Relaxed structures from a DFT study of Cd on Ga's site next to Mg on Ga's site in GaN (P63mc)

They can include metastable forms and reference structures, such as a clean host or a free molecule. Learned potentials proposed many of the starting structures, and made any amorphous part.

A periodic cell (CdGa148MgN150, net moment 2 μB), relaxed in DD-r2SCAN (18.4% exact exchange):
300
Lattice="15.8551 0 0 -7.9275 13.7309 0 0 0 15.4707" pbc="T T T"
Ga 0.003 1.834 0.004
Ga 3.17 1.827 0.001
Ga 6.339 1.829 0.005
Ga 9.509 1.839 0.004
Ga -1.587 4.577 0.001
Ga 1.58 4.559 0.006
Ga 4.763 4.563 0.006
Ga 7.932 4.57 0.004
Ga 11.099 4.578 0.001
Ga 3.163 7.246 0.044
Ga -3.172 7.323 0.001
Ga -0.003 7.322 0.006
Ga 6.358 7.32 0.002
Ga -4.753 10.071 0.004
Ga -1.604 10.075 0.006
Ga 1.514 10.102 0.044
Mg 4.829 10.112 -0.001
Ga -6.346 12.813 -0.001
Ga -3.176 12.818 0.001
Ga -0.009 12.829 0.006
Ga 3.176 12.832 0.002
N -0.001 1.83 1.947
N 3.169 1.828 1.945
N 6.338 1.829 1.948
N 9.51 1.833 1.948
N 12.683 1.833 1.943
N -1.586 4.577 1.945
N 1.582 4.572 1.949
N 4.756 4.571 1.95
N 7.928 4.574 1.948
N 11.098 4.577 1.945
N -3.172 7.323 1.945
N 9.513 7.322 1.943
N -4.758 10.07 1.947
N -1.592 10.07 1.949
N 7.927 10.067 1.946
N -6.345 12.815 1.944
N -3.175 12.816 1.945
N -0.006 12.819 1.95
N 6.339 12.817 1.946
N -0.001 7.323 1.95
N 3.167 7.305 1.977
N 6.343 7.317 1.951
N 1.567 10.076 1.977
N 4.747 10.064 2.026
N 3.165 12.82 1.951
Ga 1.583 0.913 2.578
Ga 4.754 0.914 2.58
Ga 7.925 0.919 2.581
Ga 11.097 0.918 2.578
Ga 14.267 0.913 2.577
Ga -0.004 3.658 2.581
Ga 3.17 3.658 2.581
Ga 6.343 3.659 2.581
Ga 9.513 3.662 2.581
Ga 12.683 3.661 2.578
Ga -1.589 6.406 2.58
Ga 1.576 6.399 2.595
Ga 4.765 6.401 2.59
Ga 7.928 6.406 2.578
Ga 11.097 6.408 2.578
Ga -3.177 9.153 2.581
Ga -0.013 9.151 2.595
Ga 3.175 9.157 2.591
Ga 6.33 9.155 2.584
Ga 9.509 9.153 2.577
Ga -4.76 11.9 2.578
Ga -1.59 11.902 2.581
Ga 1.583 11.912 2.59
Ga 4.751 11.89 2.584
Ga 7.922 11.897 2.573
N 1.585 0.915 4.523
N 4.755 0.915 4.524
N 7.926 0.917 4.524
N 11.097 0.92 4.522
N 14.269 0.918 4.522
N -0.002 3.661 4.525
N 3.169 3.659 4.524
N 6.342 3.66 4.524
N 9.514 3.663 4.524
N 12.684 3.663 4.522
N -1.588 6.407 4.524
N 1.581 6.403 4.535
N 4.756 6.405 4.533
N 7.93 6.405 4.523
N 11.099 6.407 4.522
N 3.158 9.147 4.543
N 6.347 9.149 4.538
N -3.173 9.153 4.525
N -0.007 9.153 4.535
N 9.514 9.153 4.522
N -4.758 11.9 4.523
N -1.589 11.901 4.524
N 1.582 11.902 4.533
N 4.754 11.908 4.538
N 7.927 11.9 4.52
Ga 4.753 10.068 5.147
Ga -0.001 1.83 5.154
Ga 3.169 1.829 5.157
Ga 6.34 1.83 5.157
Ga 9.512 1.833 5.156
Ga 12.683 1.832 5.154
Ga -1.587 4.577 5.157
Ga 1.584 4.571 5.159
Ga 4.756 4.572 5.157
Ga 7.928 4.576 5.156
Ga 11.099 4.578 5.156
Ga -3.173 7.323 5.157
Ga -0.005 7.321 5.161
Ga 3.168 7.321 5.165
Ga 6.346 7.32 5.155
Ga 9.514 7.322 5.154
Ga -4.758 10.07 5.154
Ga -1.592 10.072 5.159
Ga 1.582 10.069 5.165
Ga 7.929 10.069 5.152
Ga -6.344 12.815 5.153
Ga -3.174 12.816 5.157
Ga -0.005 12.818 5.157
Ga 3.17 12.822 5.155
Ga 6.342 12.818 5.152
N 0.001 1.832 7.099
N 3.17 1.83 7.101
N 6.34 1.83 7.1
N 9.512 1.833 7.1
N 12.684 1.834 7.099
N -1.586 4.578 7.102
N 1.586 4.573 7.102
N 4.756 4.571 7.099
N 7.928 4.576 7.1
N 11.099 4.578 7.101
N -3.17 7.323 7.102
N -0.003 7.322 7.103
N 3.171 7.322 7.113
N 6.346 7.317 7.098
N 9.515 7.322 7.099
N -4.756 10.07 7.099
N -1.589 10.072 7.102
N 1.584 10.071 7.113
N 4.755 10.069 7.106
N 7.933 10.071 7.097
N -6.341 12.817 7.098
N -3.173 12.816 7.101
N -0.006 12.819 7.099
N 3.168 12.823 7.098
N 6.346 12.82 7.097
Ga 1.585 0.915 7.732
Ga 4.756 0.916 7.734
Ga 7.926 0.919 7.732
Ga 11.098 0.922 7.732
Ga 14.269 0.92 7.729
Ga -0.001 3.661 7.733
Ga 3.172 3.659 7.735
Ga 6.344 3.66 7.732
Ga 9.514 3.663 7.733
Ga 12.684 3.663 7.734
Ga -1.587 6.407 7.737
Ga 1.581 6.403 7.73
Ga 4.763 6.4 7.725
Ga 7.932 6.405 7.732
Ga 11.1 6.408 7.734
Ga 6.349 9.15 7.713
Ga -3.173 9.154 7.733
Ga -0.007 9.153 7.73
Ga 3.17 9.154 7.74
Ga 9.516 9.152 7.729
Ga -4.757 11.901 7.732
Ga -1.588 11.903 7.735
Ga 1.582 11.91 7.725
Ga 4.756 11.909 7.713
Ga 7.929 11.902 7.727
N 1.585 0.915 9.677
N 4.756 0.916 9.679
N 7.927 0.922 9.675
N 11.099 0.924 9.676
N 14.27 0.923 9.672
N -0.002 3.661 9.677
N 3.172 3.66 9.68
N 6.347 3.659 9.675
N 9.516 3.664 9.677
N 12.686 3.665 9.679
N -1.584 6.409 9.683
N 1.578 6.401 9.672
N 4.771 6.395 9.663
N 7.935 6.405 9.676
N 11.102 6.408 9.679
N 6.358 9.146 9.66
N -3.173 9.153 9.677
N -0.01 9.151 9.672
N 3.171 9.155 9.714
N 9.519 9.151 9.672
N -4.757 11.901 9.677
N -1.587 11.903 9.68
N 1.581 11.919 9.663
N 4.757 11.919 9.66
N 7.929 11.901 9.671
Ga 4.785 10.086 10.245
Ga 0.001 1.832 10.309
Ga 3.171 1.829 10.313
Ga 6.342 1.831 10.312
Ga 9.512 1.835 10.311
Ga 12.684 1.835 10.312
Ga -1.585 4.578 10.313
Ga 1.584 4.57 10.312
Ga 4.763 4.568 10.314
Ga 7.93 4.575 10.311
Ga 11.1 4.578 10.312
Ga -3.17 7.324 10.313
Ga 0.002 7.325 10.314
Ga 3.179 7.286 10.292
Ga 6.347 7.314 10.302
Ga 9.516 7.322 10.312
Ga -4.756 10.07 10.309
Ga -1.592 10.072 10.312
Ga 1.557 10.096 10.292
Ga 7.939 10.071 10.297
Ga -6.342 12.816 10.311
Ga -3.173 12.817 10.313
Ga -0.005 12.827 10.314
Ga 3.166 12.825 10.302
Ga 6.348 12.825 10.297
N 3.196 7.126 12.211
N 6.349 7.304 12.245
N 7.96 10.078 12.237
N 1.427 10.19 12.211
N 4.985 10.202 12.186
N 3.157 12.832 12.245
N 6.365 12.84 12.237
N 0.002 1.829 12.252
N 3.169 1.824 12.257
N 6.337 1.829 12.255
N 9.509 1.839 12.255
N 12.684 1.836 12.257
N 1.576 4.546 12.256
N 4.775 4.534 12.256
N -1.584 4.579 12.259
N 7.932 4.571 12.255
N 11.101 4.579 12.256
N -3.169 7.324 12.259
N 0.008 7.329 12.263
N 9.517 7.322 12.257
N -4.757 10.073 12.252
N -1.617 10.077 12.256
N -6.341 12.816 12.255
N -3.179 12.818 12.257
N -0.028 12.854 12.256
Cd 3.153 9.144 12.845
Ga 1.585 0.914 12.892
Ga 4.755 0.915 12.891
Ga 7.92 0.935 12.895
Ga 11.092 0.932 12.895
Ga 14.273 0.934 12.897
Ga 6.354 3.646 12.895
Ga -0.008 3.652 12.895
Ga 3.175 3.651 12.891
Ga 9.517 3.665 12.893
Ga 12.684 3.666 12.893
Ga -1.584 6.409 12.894
Ga 1.574 6.369 12.896
Ga 4.788 6.352 12.9
Ga 7.938 6.395 12.895
Ga 11.102 6.406 12.893
Ga 6.43 9.111 12.917
Ga 9.531 9.149 12.897
Ga -3.184 9.153 12.895
Ga -0.04 9.164 12.896
Ga -4.759 11.902 12.892
Ga -1.593 11.909 12.891
Ga 7.932 11.903 12.893
Ga 1.552 11.956 12.9
Ga 4.762 11.999 12.917
N 1.585 0.915 14.836
N 4.756 0.915 14.836
N 7.924 0.923 14.84
N 11.086 0.937 14.836
N 14.279 0.938 14.836
N -0.003 3.66 14.838
N 3.172 3.657 14.838
N 6.347 3.655 14.84
N 9.516 3.664 14.836
N 12.684 3.666 14.836
N -1.585 6.409 14.838
N 1.573 6.386 14.84
N 4.762 6.394 14.844
N 7.94 6.387 14.836
N 11.102 6.406 14.836
N 6.432 9.098 14.807
N -3.174 9.152 14.838
N -0.026 9.154 14.84
N 9.537 9.151 14.836
N -4.757 11.901 14.836
N -1.589 11.903 14.838
N 1.576 11.913 14.844
N 7.926 11.9 14.834
N 4.753 12.007 14.807
N 3.088 9.107 15.055
Ga 12.682 1.834 15.468
Ga 9.514 7.321 15.468
Ga 7.94 10.057 15.467
Ga 6.337 12.833 15.467

A periodic cell (CdGa148MgN150, charge -1, net moment 1 μB), relaxed in DD-r2SCAN (18.4% exact exchange):
300
Lattice="15.8551 0 0 -7.9275 13.7309 0 0 0 15.4707" pbc="T T T"
Ga 6.362 1.83 0.002
Ga 9.501 1.832 0.002
Ga 1.603 4.611 -0.002
Ga 4.758 4.578 0
Ga 7.927 4.579 0
Ga 11.097 4.578 0.001
Ga -3.178 7.333 0.002
Ga 3.181 7.333 0.001
Ga 6.344 7.322 0
Ga 9.511 7.322 0
Ga -4.746 10.052 0.002
Ga 4.753 10.055 0.001
Ga 7.927 10.068 0
Ga 6.321 12.783 -0.002
N 6.37 1.834 1.945
N 9.508 1.834 1.947
N 12.65 1.834 1.948
N 3.266 1.883 1.905
N -1.606 4.604 1.948
N 4.768 4.598 1.943
N 7.929 4.58 1.945
N 11.094 4.579 1.947
N -3.177 7.326 1.947
N 0 7.327 1.946
N 3.175 7.329 1.948
N 6.343 7.322 1.945
N 9.511 7.32 1.945
N -4.745 10.043 1.945
N 7.915 10.048 1.943
N -1.584 10.068 1.944
N 1.586 10.069 1.945
N 4.753 10.062 1.948
N -6.34 12.707 1.905
N -3.169 12.814 1.939
N 0.002 12.814 1.944
N 3.168 12.813 1.946
N 1.588 4.589 1.95
N 6.333 12.807 1.95
N -0.096 1.886 2.183
Mg 1.651 0.878 2.551
Ga 4.766 0.928 2.565
Ga 7.931 0.914 2.581
Ga 11.079 0.913 2.582
Ga 14.193 0.89 2.617
Ga -0.016 3.74 2.617
Ga 3.184 3.655 2.568
Ga 6.341 3.662 2.573
Ga 9.51 3.663 2.578
Ga 12.68 3.664 2.581
Ga -1.593 6.426 2.582
Ga 1.591 6.416 2.58
Ga 4.76 6.412 2.58
Ga 7.926 6.408 2.578
Ga 11.096 6.409 2.578
Ga 6.34 9.148 2.58
Ga -3.168 9.152 2.581
Ga 0 9.157 2.577
Ga 3.169 9.155 2.581
Ga 9.511 9.154 2.573
Ga -4.764 11.885 2.565
Ga -1.59 11.903 2.573
Ga 1.583 11.898 2.577
Ga 4.752 11.891 2.58
Ga 7.939 11.891 2.568
N 4.757 0.917 4.52
N 7.927 0.914 4.527
N 11.09 0.915 4.528
N 3.171 3.668 4.524
N 6.342 3.663 4.521
N 9.511 3.662 4.525
N 12.681 3.663 4.529
N -1.589 6.415 4.528
N 1.585 6.414 4.527
N 4.756 6.411 4.526
N 7.926 6.408 4.524
N 11.097 6.409 4.525
N -3.171 9.155 4.527
N -0.001 9.156 4.523
N 3.168 9.155 4.526
N 6.339 9.152 4.526
N 9.511 9.153 4.521
N -4.758 11.898 4.52
N -1.586 11.9 4.52
N 1.583 11.9 4.523
N 4.751 11.897 4.527
N 7.922 11.896 4.524
N 1.576 0.921 4.592
N 14.247 0.909 4.555
N -0.006 3.684 4.555
Ga -3.177 12.819 5.146
Ga 0.004 1.828 5.159
Ga 3.157 1.828 5.152
Ga 6.336 1.83 5.152
Ga 9.507 1.832 5.159
Ga 12.671 1.834 5.172
Ga -1.595 4.586 5.172
Ga 1.593 4.582 5.164
Ga 4.754 4.576 5.152
Ga 7.924 4.577 5.155
Ga 11.094 4.579 5.157
Ga -3.175 7.328 5.159
Ga -0.001 7.326 5.158
Ga 3.172 7.325 5.158
Ga 6.341 7.323 5.158
Ga 9.511 7.325 5.155
Ga -4.759 10.074 5.152
Ga -1.587 10.072 5.155
Ga 1.583 10.07 5.157
Ga 4.755 10.068 5.158
Ga 7.927 10.071 5.152
Ga -6.347 12.829 5.152
Ga -0.004 12.815 5.155
Ga 3.168 12.814 5.158
Ga 6.341 12.806 5.164
N -0.012 1.838 7.114
N 3.176 1.836 7.109
N 6.344 1.832 7.098
N 9.511 1.832 7.103
N 12.677 1.833 7.113
N -1.591 4.582 7.113
N 1.585 4.58 7.109
N 4.759 4.58 7.099
N 7.927 4.578 7.1
N 11.095 4.579 7.102
N -3.174 7.324 7.103
N -0.001 7.325 7.102
N 3.171 7.325 7.102
N 6.342 7.323 7.102
N 9.512 7.323 7.1
N -4.757 10.067 7.098
N -1.585 10.07 7.1
N 1.584 10.07 7.102
N 4.755 10.068 7.102
N 7.926 10.066 7.099
N -6.344 12.808 7.109
N -3.171 12.815 7.095
N 0 12.815 7.1
N 3.168 12.815 7.102
N 6.339 12.814 7.109
Ga 1.582 0.917 7.723
Ga 4.756 0.915 7.728
Ga 7.925 0.915 7.733
Ga 11.094 0.914 7.738
Ga 14.269 0.917 7.742
Ga -0.002 3.661 7.742
Ga 3.174 3.662 7.733
Ga 6.341 3.662 7.731
Ga 9.511 3.663 7.736
Ga 12.679 3.664 7.74
Ga -1.587 6.412 7.738
Ga 1.585 6.41 7.736
Ga 4.756 6.408 7.734
Ga 7.927 6.408 7.735
Ga 11.096 6.409 7.736
Ga -3.173 9.156 7.733
Ga -0.001 9.155 7.736
Ga 3.17 9.154 7.736
Ga 6.342 9.154 7.734
Ga 9.512 9.154 7.731
Ga -4.757 11.9 7.728
Ga -1.588 11.901 7.731
Ga 1.583 11.9 7.736
Ga 4.754 11.899 7.736
Ga 7.928 11.897 7.733
N 1.584 0.916 9.676
N 4.762 0.913 9.672
N 7.929 0.914 9.676
N 11.095 0.913 9.68
N 14.269 0.916 9.688
N -0.001 3.661 9.688
N 3.175 3.666 9.674
N 6.344 3.663 9.675
N 9.513 3.662 9.679
N 12.68 3.663 9.679
N -1.585 6.411 9.68
N 1.585 6.412 9.677
N 4.757 6.409 9.678
N 7.928 6.407 9.679
N 11.098 6.407 9.679
N -3.169 9.153 9.676
N 0 9.154 9.68
N 3.17 9.154 9.679
N 6.341 9.153 9.678
N 9.513 9.152 9.675
N -4.752 11.896 9.672
N -1.583 11.899 9.675
N 1.585 11.899 9.68
N 4.752 11.898 9.677
N 7.925 11.895 9.674
Ga 0.004 1.828 10.331
Ga 3.175 1.831 10.3
Ga 6.343 1.831 10.309
Ga 9.512 1.831 10.313
Ga 12.681 1.832 10.312
Ga -1.588 4.579 10.312
Ga 1.59 4.579 10.308
Ga 4.758 4.577 10.312
Ga 7.927 4.577 10.314
Ga 11.097 4.577 10.317
Ga -3.172 7.324 10.313
Ga 0.001 7.323 10.316
Ga 3.172 7.323 10.313
Ga 6.342 7.323 10.313
Ga 9.513 7.323 10.314
Ga -4.756 10.068 10.309
Ga -1.586 10.07 10.312
Ga 1.585 10.069 10.315
Ga 4.757 10.068 10.313
Ga 7.928 10.068 10.312
Ga -6.341 12.811 10.3
Ga -3.17 12.815 10.308
Ga -0.001 12.815 10.312
Ga 3.171 12.815 10.316
Ga 6.342 12.81 10.308
N 3.191 1.837 12.234
N 6.351 1.834 12.248
N 12.673 1.836 12.248
N -1.595 4.584 12.248
N 1.597 4.586 12.242
N -4.755 10.059 12.248
N -6.338 12.795 12.234
N -3.167 12.813 12.248
N 6.34 12.801 12.242
N 0.006 1.827 12.288
N 9.512 1.832 12.254
N 4.763 4.58 12.254
N 7.929 4.578 12.257
N 11.097 4.578 12.26
N -3.173 7.323 12.254
N 0.001 7.323 12.259
N 3.175 7.325 12.255
N 6.344 7.322 12.256
N 9.513 7.321 12.257
N -1.584 10.068 12.255
N 1.586 10.069 12.258
N 4.757 10.065 12.255
N 7.928 10.062 12.254
N 0.002 12.815 12.255
N 3.172 12.814 12.259
Ga 1.626 0.892 12.883
Ga 4.767 0.914 12.886
Ga 7.929 0.915 12.891
Ga 11.095 0.916 12.895
Ga 14.249 0.899 12.887
Ga 0.004 3.688 12.887
Ga 3.173 3.661 12.886
Ga 6.343 3.66 12.892
Ga 9.513 3.661 12.893
Ga 12.685 3.661 12.894
Ga -1.588 6.41 12.895
Ga 1.59 6.41 12.896
Ga 4.758 6.407 12.892
Ga 7.928 6.407 12.891
Ga 11.099 6.408 12.893
Ga -3.17 9.152 12.891
Ga 0 9.153 12.894
Ga 3.172 9.153 12.892
Ga 6.343 9.152 12.892
Ga 9.515 9.153 12.892
Ga -4.751 11.891 12.886
Ga -1.585 11.9 12.892
Ga 1.586 11.9 12.894
Ga 4.757 11.895 12.896
Ga 7.929 11.898 12.886
N 1.799 0.792 14.779
N 14.093 0.812 14.793
N 4.818 0.906 14.818
N 7.935 0.912 14.832
N 11.059 0.911 14.835
N 3.176 3.671 14.823
N 6.347 3.663 14.836
N 9.511 3.663 14.838
N 12.681 3.663 14.841
N 0.001 3.866 14.793
N -1.602 6.443 14.835
N 1.604 6.445 14.837
N 4.761 6.411 14.835
N 7.928 6.407 14.835
N 11.096 6.408 14.838
N -3.165 9.149 14.832
N 6.341 9.148 14.835
N 9.514 9.148 14.836
N 0.002 9.158 14.836
N 3.17 9.154 14.835
N -4.718 11.851 14.818
N -1.576 11.894 14.834
N 1.583 11.896 14.836
N 4.734 11.865 14.837
N 7.921 11.89 14.823
Cd 0.036 1.81 15.412
Ga 3.237 1.827 15.468
Ga 12.647 1.822 15.469
Ga -1.597 4.613 15.469
Ga 0.001 7.326 15.467
Ga -1.585 10.068 15.468
Ga 1.586 10.069 15.469
Ga -6.306 12.76 15.468
Ga -3.167 12.813 15.461
Ga 0.001 12.815 15.468
Ga 3.169 12.812 15.467

A periodic cell (CdGa148MgN150, charge -2), relaxed in DD-r2SCAN (18.4% exact exchange):
300
Lattice="15.8551 0 0 -7.9275 13.7309 0 0 0 15.4707" pbc="T T T"
Cd 0.016 1.821 0.037
Ga 3.211 1.821 0.001
Ga 6.354 1.83 0.004
Ga 9.503 1.831 0.003
Ga 4.75 4.574 0.001
Ga 7.926 4.578 0.002
Ga 11.102 4.574 0.001
Ga -3.177 7.332 0.003
Ga 3.178 7.331 0.003
Ga 6.343 7.322 0.002
Ga 9.511 7.323 0.002
Ga -4.75 10.059 0.004
Ga -1.586 10.069 -0.001
Ga 1.586 10.069 -0.001
Ga 4.753 10.059 0.003
Ga 7.926 10.076 0.001
Ga -6.314 12.785 0.001
Ga 0 12.816 -0.001
N 6.368 1.833 1.947
N 9.507 1.833 1.948
N 12.652 1.83 1.946
N 3.258 1.876 1.91
N -1.601 4.605 1.946
N 1.584 4.587 1.947
N 4.766 4.596 1.945
N 7.929 4.58 1.946
N 11.095 4.579 1.947
N -3.176 7.327 1.948
N 0 7.328 1.945
N 3.173 7.329 1.949
N 6.342 7.323 1.946
N 9.511 7.32 1.946
N -4.745 10.045 1.947
N -1.583 10.068 1.946
N 1.585 10.069 1.945
N 4.752 10.064 1.949
N 7.916 10.051 1.945
N -6.338 12.717 1.91
N -3.167 12.813 1.941
N 0.002 12.814 1.946
N 3.167 12.813 1.945
N 6.333 12.811 1.947
N -0.073 1.872 2.177
Mg 1.602 0.906 2.587
Ga 4.756 0.929 2.566
Ga 7.931 0.914 2.581
Ga 11.092 0.916 2.578
Ga 14.256 0.926 2.607
Ga 3.172 3.65 2.564
Ga -0.016 3.668 2.607
Ga 6.338 3.661 2.572
Ga 9.513 3.662 2.576
Ga 12.692 3.657 2.571
Ga -1.59 6.413 2.578
Ga 1.586 6.403 2.576
Ga 4.757 6.41 2.578
Ga 7.926 6.408 2.577
Ga 11.098 6.407 2.576
Ga -3.169 9.151 2.581
Ga 0 9.154 2.576
Ga 3.17 9.154 2.581
Ga 6.34 9.152 2.578
Ga 9.511 9.158 2.572
Ga -4.769 11.893 2.566
Ga -1.591 11.903 2.574
Ga 1.586 11.9 2.576
Ga 4.761 11.902 2.576
Ga 7.938 11.905 2.564
N 4.765 0.916 4.523
N 7.928 0.914 4.527
N 11.088 0.914 4.527
N 3.173 3.666 4.525
N 6.343 3.663 4.522
N 9.511 3.662 4.524
N 12.681 3.663 4.526
N -1.59 6.417 4.527
N 1.587 6.416 4.526
N 4.758 6.411 4.526
N 7.927 6.408 4.524
N 11.096 6.409 4.524
N -3.169 9.154 4.527
N 0 9.156 4.524
N 3.169 9.155 4.526
N 6.339 9.151 4.526
N 9.512 9.152 4.522
N -4.753 11.892 4.523
N -1.584 11.899 4.522
N 1.583 11.899 4.524
N 4.75 11.894 4.526
N 7.924 11.896 4.525
N 1.601 0.906 4.633
N 14.237 0.901 4.567
N -0.004 3.696 4.567
Ga 0.009 1.825 5.117
Ga 4.752 4.575 5.15
Ga 7.927 10.074 5.15
Ga -3.177 12.819 5.146
Ga 3.163 1.825 5.161
Ga 6.338 1.83 5.152
Ga 9.51 1.831 5.157
Ga 12.677 1.83 5.166
Ga -1.589 4.583 5.166
Ga 1.589 4.579 5.161
Ga 7.925 4.577 5.154
Ga 11.099 4.576 5.152
Ga -3.173 7.326 5.157
Ga 0 7.323 5.154
Ga 3.171 7.324 5.155
Ga 6.341 7.323 5.157
Ga 9.512 7.325 5.154
Ga -4.758 10.073 5.152
Ga -1.586 10.071 5.155
Ga 1.584 10.07 5.156
Ga 4.756 10.069 5.155
Ga -6.341 12.825 5.161
Ga -0.002 12.815 5.155
Ga 3.171 12.815 5.154
Ga 6.342 12.811 5.161
N -0.011 1.837 7.1
N 3.185 1.839 7.118
N 6.346 1.832 7.1
N 9.51 1.832 7.102
N 12.673 1.834 7.112
N -1.594 4.584 7.112
N 1.59 4.583 7.11
N 4.762 4.582 7.098
N 7.928 4.578 7.101
N 11.093 4.58 7.099
N -3.174 7.324 7.102
N -0.001 7.326 7.1
N 3.172 7.325 7.101
N 6.342 7.323 7.103
N 9.512 7.322 7.101
N -4.756 10.064 7.1
N -1.585 10.069 7.101
N 1.585 10.07 7.102
N 4.755 10.067 7.101
N 7.926 10.062 7.098
N -6.342 12.799 7.118
N -3.169 12.814 7.097
N 0 12.815 7.101
N 3.168 12.814 7.1
N 6.339 12.808 7.11
Ga 1.58 0.918 7.707
Ga 4.758 0.915 7.732
Ga 7.926 0.916 7.733
Ga 11.095 0.914 7.735
Ga 14.272 0.919 7.726
Ga -0.002 3.657 7.726
Ga 3.175 3.664 7.733
Ga 6.341 3.662 7.732
Ga 9.512 3.662 7.734
Ga 12.679 3.664 7.734
Ga -1.587 6.411 7.735
Ga 1.585 6.409 7.733
Ga 4.756 6.407 7.733
Ga 7.927 6.408 7.735
Ga 11.097 6.408 7.734
Ga -3.172 9.154 7.733
Ga -0.001 9.154 7.736
Ga 3.171 9.154 7.735
Ga 6.342 9.154 7.733
Ga 9.512 9.154 7.732
Ga -4.756 11.898 7.732
Ga -1.588 11.901 7.733
Ga 1.585 11.9 7.736
Ga 4.755 11.899 7.733
Ga 7.928 11.895 7.733
N 1.586 0.915 9.665
N 4.764 0.912 9.674
N 7.929 0.914 9.677
N 11.093 0.912 9.676
N 14.267 0.915 9.675
N -0.001 3.664 9.675
N 3.177 3.667 9.672
N 6.344 3.663 9.676
N 9.512 3.662 9.679
N 12.677 3.665 9.672
N -1.586 6.414 9.676
N 1.585 6.415 9.675
N 4.757 6.409 9.678
N 7.928 6.408 9.68
N 11.097 6.408 9.679
N -3.17 9.153 9.677
N 0 9.155 9.68
N 3.17 9.154 9.679
N 6.341 9.152 9.678
N 9.513 9.152 9.676
N -4.749 11.895 9.674
N -1.583 11.898 9.677
N 1.585 11.899 9.68
N 4.75 11.896 9.675
N 7.925 11.892 9.672
Ga 0.003 1.829 10.317
Ga 3.172 1.831 10.296
Ga 6.342 1.831 10.312
Ga 9.513 1.83 10.314
Ga 12.682 1.832 10.303
Ga -1.588 4.578 10.303
Ga 1.588 4.579 10.301
Ga 4.757 4.577 10.314
Ga 7.927 4.576 10.315
Ga 11.099 4.577 10.317
Ga -3.171 7.323 10.314
Ga 0 7.322 10.317
Ga 3.171 7.323 10.314
Ga 6.341 7.323 10.314
Ga 9.513 7.324 10.315
Ga -4.757 10.069 10.312
Ga -1.586 10.069 10.314
Ga 1.585 10.069 10.316
Ga 4.756 10.07 10.314
Ga 7.928 10.069 10.314
Ga -6.342 12.814 10.296
Ga -3.171 12.815 10.312
Ga -0.001 12.815 10.314
Ga 3.172 12.815 10.317
Ga 6.342 12.812 10.301
N 3.188 1.838 12.227
N 12.669 1.839 12.233
N -1.6 4.586 12.233
N 1.599 4.587 12.23
N -6.34 12.797 12.227
N 6.34 12.798 12.23
N 0.003 1.829 12.261
N 6.349 1.833 12.251
N 9.51 1.832 12.255
N 4.763 4.58 12.255
N 7.928 4.578 12.258
N 11.095 4.579 12.259
N -3.174 7.324 12.255
N 0 7.323 12.258
N 3.174 7.325 12.255
N 6.343 7.322 12.257
N 9.512 7.322 12.258
N -4.756 10.062 12.251
N -1.585 10.068 12.257
N 1.586 10.069 12.259
N 4.756 10.065 12.255
N 7.928 10.062 12.255
N -3.168 12.814 12.251
N 0.001 12.815 12.257
N 3.171 12.815 12.258
Ga 1.611 0.9 12.884
Ga 4.758 0.917 12.89
Ga 7.928 0.916 12.894
Ga 11.1 0.919 12.896
Ga 14.251 0.903 12.88
Ga 0.001 3.683 12.88
Ga 3.168 3.659 12.885
Ga 6.341 3.66 12.894
Ga 9.513 3.661 12.895
Ga 12.688 3.659 12.891
Ga -1.588 6.404 12.896
Ga 1.588 6.403 12.897
Ga 4.756 6.407 12.894
Ga 7.927 6.408 12.893
Ga 11.099 6.408 12.895
Ga -3.172 9.153 12.894
Ga 0 9.152 12.896
Ga 3.173 9.153 12.895
Ga 6.343 9.154 12.894
Ga 9.513 9.155 12.894
Ga -4.758 11.898 12.89
Ga -1.587 11.901 12.895
Ga 1.587 11.901 12.896
Ga 4.761 11.9 12.897
Ga 7.928 11.904 12.885
N 1.787 0.799 14.759
N 14.083 0.808 14.755
N 4.811 0.909 14.82
N 7.931 0.913 14.834
N 11.057 0.913 14.834
N 3.174 3.67 14.821
N 6.346 3.664 14.837
N 9.51 3.664 14.838
N 12.681 3.663 14.835
N 0 3.877 14.755
N -1.605 6.445 14.834
N 1.605 6.445 14.836
N 4.761 6.411 14.836
N 7.927 6.408 14.836
N 11.094 6.409 14.838
N 6.342 9.148 14.836
N 9.512 9.149 14.837
N -3.167 9.151 14.834
N 0.001 9.158 14.837
N 3.17 9.154 14.836
N -4.724 11.856 14.82
N -1.578 11.895 14.836
N 1.582 11.897 14.837
N 4.734 11.864 14.836
N 7.921 11.892 14.821
Ga 12.663 1.816 15.467
Ga -1.583 4.602 15.467
Ga 1.586 4.599 15.466
Ga 0 7.322 15.466
Ga -3.172 12.816 15.463
Ga 3.172 12.816 15.466
Ga 6.323 12.803 15.466
